DFT results

Formula; Space group; System; Functional; Remark; Result
non-crystalline SiO2 with 4.1 surface OH groups per square nanometer; -; "reaction O-H* + Ru(EtCp)2 → O-Ru(EtCp)* + EtCpH (Ru(EtCp)2 = bis(ethylcyclopentadienyl)ruthenium) at a full inhibitor layer of trimethoxy(propyl)silane (bound by Si(nPr)(OMe)3 + H* → SiC5H13O2* + CH4O; 2.8 per nm²), less one molecule per cell,, supercell area 1.45 nm², p_gas = 10 Pa"; transition-state theory on ωB97M-V//r²SCAN+rVV10; "not checked against measurements; one patch of a glass that a learned potential made; the slab has a lower form; with estimated vibrations"; "log10 of the net rate per site in s⁻¹ at 150 °C, for this reaction in the absence of competing ones -24.2; log10 of the net rate per site in s⁻¹ at 250 °C, for this reaction in the absence of competing ones -20.3; log10 of the net rate per site in s⁻¹ at 350 °C, for this reaction in the absence of competing ones -17.5"
ScPtP; Pnma; r2SCAN structure, axes b < a < c; r²SCAN + Boltzmann transport with a constant relaxation time; "this method missed its lab check on Hall coefficients for a constant mean free path; its Fermi surface is small, so slight doping could change this greatly"; "initial slope dρ_H/dB of the ordinary Hall resistivity for B ∥ a at 295 K (negative if electron-like) 48.4 ×10⁻¹⁰ m³/C; ordinary R_H at 295 K (H ∥ b, low-field limit, negative if electron-like) 19.6 ×10⁻¹⁰ m³/C; normal Hall coefficient at 295 K in a weak magnetic field parallel to c (negative for n-type conduction) -65.7 ×10⁻¹⁰ m³/C; orientation-averaged normal Hall coefficient at 295 K (low field, negative for n-type conduction) 0.808 ×10⁻¹⁰ m³/C"
C2H4(ads) on a-InGaZnO4, OH site density 6.9 /nm²; -; molecular adsorption, coverage 0.86 nm⁻²; ωB97M-V//r²SCAN+rVV10; "not checked against measurements; one small patch, and a learned potential made the glass; the surface is metastable, as it has a lower form; a bond of the surface opens"; adsorption energy E_ads (negative = exothermic) -0.80 eV
TiN (100), bare; -; "reaction [C2H3O2]* + Mo(cht)(CO)3 → [C2H3O2]Mo(cht)(CO)2* + CO (Mo(cht)(CO)3 = tricarbonyl(cycloheptatriene)molybdenum) at a full inhibitor layer of acetic acid (bound by AcOH → C2H3O2* + ½ H2; 5.6 per nm²), less one molecule per cell,, supercell area 1.78 nm², p_gas = 10 Pa"; transition-state theory on optB88-vdW//r²SCAN+rVV10; "not checked against measurements; a spectator ligand has slipped on or left its metal; an unconfirmed saddle; with estimated vibrations"; "log10 of the net rate per site in s⁻¹ at 150 °C, for this reaction in the absence of competing ones -18.3; log10 of the net rate per site in s⁻¹ at 250 °C, for this reaction in the absence of competing ones -15.4; log10 of the net rate per site in s⁻¹ at 350 °C, for this reaction in the absence of competing ones -13.4"